Simulation summary

Task: estimate the r2SCAN result for Ge$_3$La$_2$PtRh$_4$ in #115.
Answer: E$_{form}$ -0.87 eV per atom

Q: What does r2SCAN give for AlNi$_3$Y$_4$ in #25?
A: The average volume per atom is 21.2 A^3/atom.

Task: estimate the r2SCAN result for Cu$_3$NiZn$_2$ in #12.
Answer: number of 3d electrons per nickel atom in filled states 9.1, occupied Ni 3d band centre relative to E$_F$ -1.71 eV, number of 3d electrons per copper atom in filled states 9.8, occupied Cu 3d band centre relative to E$_F$ -3.19 eV, number of 3d electrons per zinc atom in filled states 10 and occupied Zn 3d band centre relative to E$_F$ -7.76 eV

Task: estimate the r2SCAN+U shifted to the HSE06 gap result for Br$_8$In$_2$SrU in #2.
Answer: long-wavelength refractive index 1.90, high-frequency relative permittivity 3.62, refractive index at 589 nm 2.02, birefringence in the long-wavelength limit 0.104, Δn(589 nm) 0.222 and direct optical absorption onset E$_{onset}$ at 1 μm⁻¹ 2.20 eV